DFT results

DFT-HSE06 run on ordered SrMg0.5Zn0.5, (110)-oriented film, roughly 8 Å in thickness, outermost Mg sites occupied by In finished: work function = 3.01 eV
DFT-r2SCAN run on Pd2AuZn, (110)-oriented film, roughly 9 Å in thickness, outermost Au sites occupied by Cu finished: work function = 4.70 eV
DFT-PBEsol run on Au9Sn (space group C2/m), (010) surface, 8.3 Å film finished: work function = 5.00 eV
DFT (LDA) run on AuBi2As, (11-20)-oriented film, around 10 Å in thickness, indices relative to the ordered structure's axes, outermost Au exchanged for Ag finished: work function = 4.32 eV
DFT-r2SCAN run on ScPd, (110) film, about 9 Å thick, with Zr for the outermost Sc finished: work function = 2.88 eV
DFT-PBEsol run on Sr2Ag2In, (101)-oriented film, around 9 Å in thickness, indices relative to the ordered structure's axes, outermost Sr exchanged for Na finished: work function = 2.90 eV
HSE06+D3(BJ) run on ordered Ga2S1.5Te1.5 (space group #8), two-dimensional (2D) nanosheet, 2 monolayers (remark: doubtful) finished: work function = 5.09 eV
DFT-r2SCAN run on ThRh2B2C (space group #139), (100) facet, t_film = 3.8 Å finished: work function = 4.13 eV
r²SCAN+SOC run on Ba2ZnIn (space group #225), (110) facet, t_film = 11.6 Å finished: work function = 2.57 eV
DFT-HSE06 run on Hf5In (space group #123), (110) facet, t_film = 8.8 Å finished: work function = 3.88 eV
DFT-HSE06 run on orthorhombic gersdorffite (nickel sulfarsenide), (010) facet, t_film = 16.8 Å finished: work function = 5.11 eV
DFT-PBEsol run on titanium(IV) sulfide, two-dimensional (2D) nanosheet (remark: doubtful) finished: work function = 5.74 eV
HISS run on TiCoSn (space group #62), (100) facet, t_film = 12.4 Å finished: work function = 4.25 eV
DFT-PBEsol run on Ti3Fe2Pd (space group #123), (110) facet, t_film = 4.1 Å finished: work function = 4.26 eV
DFT-PBEsol run on LaAgGa2Al (space group #119), (100) facet, t_film = 8.5 Å finished: work function = 3.79 eV
mTASK run on Na2LiCoH6, (110)-oriented film, roughly 7 Å in thickness, outermost H sites occupied by Cl (remark: doubtful: the cell's symmetry or starting geometry may have kept it from a lower structure) finished: work function = 3.24 eV